Computed values

PtTe (space group R-3m) / r2SCAN+rVV10 / electronic density of states near the Fermi level (within about 0.2 eV) 0.461 states/eV per atom / average electron speed at the Fermi level 8.195 10⁵ m/s
hexagonal SiSbAsO7 (space group No. 173) / SCAN (remark: doubtful: it includes the strain energy of another functional's geometry) / formation energy per atom -1.70 eV atom⁻¹
orthorhombic CoNi4Si10 (space group No. 71), point defect V_Ni⁰ (site 1 of 2), 30-atom supercell / PBEsol / mean radial displacement of the defect's first coordination shell (positive outward) -0.107 Å / maximum atomic displacement in the host lattice 0.143 Å
trigonal MoSi2C3 (space group No. 156) / rSCAN / electronic density of states near the Fermi level (within about 0.4 eV) 0.313 states/eV per atom
rhombohedral KO3Br(11-20) surface (space group No. 160), 12.1 Å thick film / vdW-DF-cx / calculated band-gap energy 4.20 eV
tetragonal HfNbO4 (space group No. 115) / PBEsol / unit-cell parameter a 3.542 Å / length of lattice vector c 5.037 Å
rhombohedral GeSb2Se4 (space group No. 160), isolated sheet, layer count 1 / LDA (remark: doubtful: the gap is so narrow that the bands may be crossed or inverted) / calculated band-gap energy 0.03 eV
rhombohedral LaCuO3(11-20) surface (space group No. 167), 11.0 Å thick film / LDA (remark: doubtful: the cells may differ in a second way, such as a distortion that only some of them made, so their differences needn't come from the stated change) / workfunction 6.33 eV
WTaS4 (space group P-6m2), Sb substituting for S (next to 3 W), 1 in 16 / PBE+D3(BJ) / unit-cell parameter a 3.241 Å / length of lattice vector c 12.07 Å / mean distance between the dopant and its 3 nearest neighbours 2.778 Å / lattice volume change on a per-atom basis 1.202 %
trigonal Ge7Si5 (space group No. 156), point defect V_Ge⁰ (site 2 of 7), 48-atom supercell / r2SCAN / mean radial displacement of the defect's first coordination shell (positive outward) -0.135 Å / maximum atomic displacement in the host lattice 0.277 Å
trigonal ordered In0.5Ga0.5Se (space group No. 164), isolated sheet, layer count 1 / r2SCAN+D4 (remark: doubtful) / IP 6.36 eV
trigonal Ga5AlSb6 (space group No. 156), point defect V_Sb⁰ (site 4 of 6), 36-atom host supercell, chemical potentials taken from the elemental phases / r2SCAN+rVV10 (remark: doubtful: it includes the strain energy of another functional's geometry) / formation energy 3.41 eV
rhombohedral ordered In0.5Ga0.5S0.5Se0.5 (space group No. 160) / LDA (VWN) / reciprocal of the direction-averaged inverse hole effective mass 0.156 m₀
Cd5S4Se (space group R3m), (11-20) surface, 4.2 Å film / PBEsol / CBM depth below vacuum 3.87 eV
GaS (space group R-3m), sheet, 1 layer / r2SCAN (remark: doubtful: it includes the strain energy of another functional's geometry) / formation energy per atom -0.78 eV atom⁻¹
Zr2S3Te (space group P3m1) / PBE+D3(BJ) (remark: doubtful) / electronic density of states near the Fermi level (within about 0.4 eV) 0.209 states/eV per atom
trigonal ordered In0.5Al0.5N (space group No. 156), point defect In_Al⁰, 36-atom supercell / HSE06@PBE / calculated widest band gap in the vicinity of the Fermi level 1.987 eV / calculated energy of the lowest unoccupied state relative to the highest occupied state 1.987 eV [measured: In0.5Al0.5N (alloy, wurtzite, P63mc): optical gap = 2.56 eV (film, sputtered on sapphire, degenerate n-type 10^20-10^21 cm-3, Burstein-Moss shifted)]
orthorhombic ordered Mg0.5Hg0.5F2 (space group No. 65), point defect Hg_Mg⁰, -0.8% biaxial strain in the (100) plane ({110} in the parent tetragonal cell), 24-atom supercell, referenced to the pure elements / SevenNet-0 (machine-learned potential) / formation energy 6.32 eV
L12 NbRu3(111) surface (space group No. 221), 11.2 Å thick film / PBEsol / electronic density of states near the Fermi level (within about 0.2 eV) 1.214 states/eV per atom
β-InSe (space group P63/mmc), sheet, 1 layer / PBE+D3(BJ) / mean nearest-neighbor separation 2.664 Å / separation of the outermost nuclei along the surface normal 5.387 Å / unit-cell parameter a 4.034 Å
trigonal InAlNSb (space group No. 156), point defect V_Al⁰, 36-atom host supercell, chemical potentials taken from the elemental phases / PBE (remark: doubtful: it includes the strain energy of another functional's geometry) / formation energy 0.62 eV
hexagonal Ta2NbC3 (space group No. 187), point defect O_C (next to 2 Nb and 3 Ta), site fraction 1/18 / r2SCAN / electronic density of states near the Fermi level (within about 0.4 eV) 0.427 states/eV per atom
tetragonal SnSi2Ge3 (space group No. 119) / GLLB-SC / reciprocal of the direction-averaged inverse hole effective mass 0.073 m₀
cubic K(111) surface (space group No. 229), 10.5 Å thick film / SevenNet-l3i5 (machine-learned potential) / γ_surf 0.00 J/m2 [measured: K (Im-3m): mean surface energy = 0.12 J/m²]
Be3CdS2Te2 (space group R3m), (11-20) surface, 9.8 Å film / PBE / CBM depth below vacuum 3.54 eV
orthorhombic MgAg2(001) surface (space group No. 63), 7.1 Å thick film / r2SCAN / electronic density of states near the Fermi level (within about 0.2 eV) 0.349 states/eV per atom
C14 Cu2Cd / PBE / volume per atom 15.0 Å^3/atom
CdI2-type MgI2, isolated sheet, 3-layer / LDA / energy of cleavage 0.18 J/m2
WMoSe2Te2 (space group P3m1) / HSE06 / calculated widest band gap in the vicinity of the Fermi level 1.054 eV / calculated energy of the lowest unoccupied state relative to the highest occupied state 1.054 eV
GaSe, neutral Ga-on-Se antisite in a sheet, 36-atom cell, Se-rich / PBEsol / formation energy 4.20 eV
orthorhombic PtSi(001) surface, 11.8 Å thick film / PBEsol / workfunction 4.77 eV [measured: PtSi (Pnma): work function = 5.4 eV (300 K)]
monoclinic ordered GeS0.25Te0.75 (space group No. 8), point defect F_i⁰, 32-atom host supercell, chemical potentials taken from the elemental phases / PBE / formation energy -2.08 eV